First-principles data

Task: estimate the r²SCAN+rVV10 result for Ti4SnC2Se (P-6m2).
Answer: calculated energy band gap 0.0 eV

Task: estimate the r2SCAN meta-GGA result for AlAs5BGa3 (#160) (keeping the Ga3AlBP5 lattice).
Answer: compression modulus 130 GPa

Q: What does DFT (PBEsol) give for PdSc3 (#63)?
A: The electronic density of states near the Fermi level (within about 0.2 eV) is 1.440 states/eV per atom.

Q: What does DD-RSH-CAM give for In2O7Si2 (#12) (-4.5% biaxial (010) strain at constant perpendicular cell length)?
A: The calculated energy band gap is 7.4 eV.

Task: estimate the HSE06 hybrid DFT result for BeTiIrGa (F-43m).
Answer: atomic volume 13 A^3/atom

Q: What does optB88-vdW give for Li2Pb2Se3 (C2/m)?
A: The shear modulus (VRH average) is 15.61 GPa, the VRH Young's modulus is 38.99 GPa, the Poisson's ratio from the Hill-averaged bulk and shear moduli is 0.249, the aggregate compressional wave velocity VP is 2.771 km s⁻¹ and the speed of sound (shear waves, polycrystal) is 1.602 km s⁻¹.

Task: estimate the HSE06 hybrid DFT result for CuSbTe2 (Amm2).
Answer: electronic density of states near the Fermi level (within about 0.2 eV) 0.325 states/eV per atom and average Fermi velocity 7.581 10⁵ m/s

Task: estimate the r2SCAN meta-GGA result for CuGa2PSe2 (#119) (keeping the CuIn2PSe2 lattice).
Answer: mean distance to the closest neighbouring atom 2.515 angstrom and Ga-site bond length averaged over the 4 nearest neighbours 2.528 angstrom